Calculated properties

- (101) surface of α-cristobalite SiO2 with 4.9 Q³ silanols/nm², band of the O-C stretch of CH3 bonded to O (2 modes per cell) at the reacting site after the step O-H* + SiPh(OMe)3 → O-SiPh(OMe)2* + MeOH, lateral cell size 1.6 nm²: rev-vdW-DF2 (remark: not checked against measurements; the product may have lower forms) absolute IR intensity A per cell (E-field perpendicular to the surface) 11 km/mol